Crystal & Symmetry & Case & Theory & Remark & Phonon-limited resistivity at 300 K [μΩ cm] \\
\hline
rhombohedral Hf2ZrN2 & R-3m & - & r2SCAN meta-GGA & - & 32.8 \\
hexagonal NbS & P-6m2 & - & r2SCAN meta-GGA & - & 18.6 \\
rhombohedral ScZrP2 & R-3m & - & DFT (PBEsol) & - & 18.1 \\
rhombohedral V2PdN & R3m & - & r2SCAN meta-GGA & - & 27.9 \\
hexagonal TaW2VP4 & P-6m2 & - & r2SCAN meta-GGA & - & 18.5 \\
cubic LuAg2Al & Fm-3m & - & DFT (PBEsol) & - & 20.3 \\
PtIn & P63/mmc & - & DFT (PBEsol) & - & 5.5 \\
tetragonal Ti3Au2Ga & P4/mmm & lattice fixed to that of Ti3Pt2Ga & DFT (PBEsol) & - & 19.8 \\
tetragonal MgNbGa2 & P4/mmm & - & r2SCAN meta-GGA & - & 24.1 \\
La2PTe & R-3m & on the lattice of La2AsTe & DFT (PBEsol) & - & 30.1 \\
orthorhombic PtNiB2 & Pmn2_1 & lattice fixed to that of CoNiB2 & r2SCAN meta-GGA & - & 20.5 \\
tetragonal VNiGa & I4mm & - & r2SCAN meta-GGA & - & 22.7 \\
tetragonal Ti2Mo2Ru & I4/mmm & - & r2SCAN meta-GGA & - & 7.0 \\
ScHfZnCd & P4mm & on the lattice of ScHfZnIn & r2SCAN meta-GGA & - & 30.7 \\
YRu6P4 & P-6m2 & - & r2SCAN meta-GGA & - & 37.7 \\
rhombohedral Ti2WAl3 & R-3m & - & r2SCAN meta-GGA & - & 39.1 \\
tetragonal SiP & I4mm & lattice fixed to that of GeP & DFT (PBEsol) & - & 7.8 \\
orthorhombic TaRuRhCu & Pmmm & - & DFT (PBEsol) & - & 26.0 \\
tetragonal BaZn2Ge2 & I4/mmm & - & DFT (PBEsol) & - & 39.5 \\
cubic MgTi3C & Pm-3m & - & DFT (PBEsol) & - & 34.2 \\
hexagonal NbPtSi & P6_3mc & - & r2SCAN meta-GGA & doubtful & 158.6 \\
orthorhombic Mo4Pt3Cu & Cmm2 & lattice fixed to that of Mo4Pt3Ag & r2SCAN meta-GGA & - & 38.5 \\
tetragonal BaNiSn2Ge & I4mm & - & DFT (PBEsol) & - & 22.6 \\
cubic HfTaAl4 & F-43m & - & r2SCAN meta-GGA & - & 18.5 \\
LaZn4In & Cmmm & on the lattice of LaCu4In & r2SCAN meta-GGA & - & 15.3 \\
cubic HfRuCoZn & F-43m & - & r2SCAN meta-GGA & - & 25.5 \\
tetragonal IrCuMg4 & P4/mmm & lattice fixed to that of IrCuIn4 & DFT (PBEsol) & - & 7.0 \\
monoclinic ordered Mo0.25W0.75 & P2/m & lattice fixed to that of TiW3 & r2SCAN meta-GGA & - & 5.4 \\
AgO & P42/mmc & - & DFT (PBEsol) & - & 77.5 \\
tetragonal MgLaZnIn2 & I-4m2 & - & DFT (PBEsol) & - & 25.4 \\
rhombohedral Ti2TaMo2 & R-3m & - & DFT (PBEsol) & - & 37.2 \\
tetragonal HfCuGe & P4/nmm & - & r2SCAN meta-GGA & - & 12.0 \\